Calculated properties

According to r²SCAN, the (01-18) surface of Ba3LaO4 (R-3m) has an E_vac − EF of 2.39 eV.

At the r²SCAN level, the (11-22) face of hexagonal Sn4Zr5 (No. 193) shows an E_vac − EF of 4.09 eV.